Simulation summary

a-InGaZnO<sub>4</sub> model prepared by cooling at 270 K/ps, O atom (bonded to 1 In, 1 Ga and 1 Zn; 2.33 Å from the defect) at interstitial H (charge +1; as a hydroxyl; nearest metals Ga at 2.3 Å, Ga at 2.5 Å, In at 3.2 Å, Ga at 3.4 Å and In at 3.5 Å); HSE06 on r²SCAN geometries (remark: such values missed their lab check; a learned potential made the glass; includes a lasting rearrangement of the glass); C_Q (e²qQ/h) of ¹⁷O: -3.97 MHz
(101) surface of α-cristobalite SiO<sub>2</sub> with a single-silanol density of 4.9 nm⁻², C atom (in a molecule with no bond to the surface; bonded to 3 H and C) of intact adsorbed HexSH, θ = 0.61 nm⁻²; r²SCAN+rVV10; bond length d(C-H): 1.09 angstrom; d(C–C): 1.52 angstrom; vertical position with respect to the top non-H surface atom prior to adsorption: 1.3 angstrom
dissociation of adsorbed cyclo[C(CH(CH<sub>3</sub>)<sub>2</sub>)CH(O)CHC(CH<sub>2</sub>)CHCH] into cyclo[C(C(CH<sub>3</sub>)<sub>2</sub>)CH(O)CHC(CH<sub>2</sub>)CHCH]* and H* on Ru(0001); harmonic transition-state theory on rev-vdW-DF2 (remark: this method missed its lab check on barriers); log10(k<sub>f</sub>/s⁻¹) at 200 °C: 6.4; log10(k<sub>f</sub>/s⁻¹) at 300 °C: 7.6; log10(k<sub>f</sub>/s⁻¹) at 400 °C: 8.4; log10 of the reverse rate constant in s⁻¹ at 300 °C, per site at unit coverages: 6.6
HCl-treated amorphous HfO<sub>2</sub> (bare before treatment, 10.0 HCl/nm² adsorbed), 1.20 nm² slab cell; r²SCAN+rVV10 (remark: a rebuilt layer, which a real surface needn't reach; from a provisional projection; one patch of a glass that a learned potential made); mean ICOHP of the intact O–Hf back bonds before modification, for surface O bonded to 1 H of the added atoms: -5.04 eV; final-state average ICOHP of the unbroken back bonds to Hf of surface O atoms having 1 added H neighbours: -3.47 eV
bare Mo(110), ordered monolayer of the thiol C18H38S (R-SH → RS* + ½ H2, R = octadecyl), 4.77 molecules per nm², 1 per cell; BEEF-vdW on rev-vdW-DF2 geometries (remark: this kind of calculation missed its lab check; such changes were mostly too negative); work function change upon coating: -1.79 eV